DFT results

According to r2SCAN+rVV10, monoclinic Pd10ScLaGe4 in C2/m (remark: doubtful: it includes the strain energy of another functional's geometry) has an energy of mixing from ScPd5Ge2 and LaPd5Ge2 in the Immm structure of 3.385 meV/atom.